interstitial H near the interface of amorphous ZrO2 on amorphous Al2O3, 0.3 Å into the amorphous Al2O3 from interface 2, bonded to 1 O at charge +1, bonded to 2 Zr at charge -1 by HISS (remark: one site in one model; shallow levels aren't counted) → lowest-formation-energy charge state with the Fermi level at the valence band edge of amorphous ZrO₂ 1 e, stable charge state with the Fermi level at the conduction band minimum of a-ZrO₂ -1 e